DFT results

PET-OMat-S (machine-learned potential) predicts that Mg4ZnO5 (Immm) (-2% biaxial strain in the (010) plane) has a strain energy E_s of 7.371 meV atom⁻¹ and an average in-plane stress (tensile positive) of -6.402 GPa. rMS-RPBEl gives KBe2BO3F2 (R32) (-1.5% biaxial strain in the (10-10) plane) a strain energy E_s of 2.678 meV atom⁻¹ and an average in-plane stress (tensile positive) of -1.844 GPa. r²SCAN+D3(BJ) predicts that LaFClI (R3m) (+0.75% biaxial strain parallel to (0001)) has a strain energy E_s of 1.200 meV atom⁻¹ and an average in-plane stress (tensile positive) of 0.916 GPa. rVV10 gives ZrSn2S3Se3 (P3m1) (ε_[11-20] = +1.5%, uniaxial) a strain energy E_s of 1.628 meV atom⁻¹ and a uniaxial tensile stress (negative in compression) of 1.369 GPa. DFT (r2SCAN) predicts that MgZnSSe (Pmm2) (-1% biaxial strain parallel to (001)) has a strain energy E_s of 1.029 meV atom⁻¹ and an average in-plane stress (tensile positive) of -0.701 GPa. rigid-ion Morse (force field) predicts that Sr4Ti3O10 (I4/mmm) (under biaxial strain of +1% in the (001) plane, other dimensions fixed) has a strain energy E_s of 2.491 meV atom⁻¹ and an average in-plane stress (tensile positive) of 3.019 GPa. DFT (PBEsol) gives TaNiGa (F-43m) (under biaxial strain of +2% in the (001) plane, other dimensions fixed) a strain energy E_s of 15.39 meV atom⁻¹ and an average in-plane stress (tensile positive) of 7.703 GPa. r²SCAN+D3(BJ) predicts that SnPtS2Se2 (P-3m1) (+2% biaxial strain in the (0001) plane) has a strain energy E_s of 8.638 meV atom⁻¹ and an average in-plane stress (tensile positive) of 3.020 GPa. CHGNet 0.3.0 (machine-learned potential) predicts that Ba2AuIn3 (Cm) (+3% biaxial strain parallel to (001)) has a strain energy E_s of 4.118 meV atom⁻¹ and an average in-plane stress (tensile positive) of 0.679 GPa. vdW-DF3-opt1 gives CsMg4PAs2 (P4/mmm) (+1% biaxial strain parallel to (100)) a strain energy E_s of 1.103 meV atom⁻¹ and an average in-plane stress (tensile positive) of 0.704 GPa. DFT (PBEsol) gives Rb2HfCl2I4 (C2/m) (ε_[100] = +0.5%, uniaxial) a strain energy E_s of 0.056 meV atom⁻¹ and a uniaxial tensile stress (negative in compression) of 0.099 GPa. DFT (PBEsol) predicts that PtS (P42/mmc) (+2% uniaxial strain along [100]) has a strain energy E_s of 3.456 meV atom⁻¹ and a uniaxial tensile stress (negative in compression) of 3.041 GPa.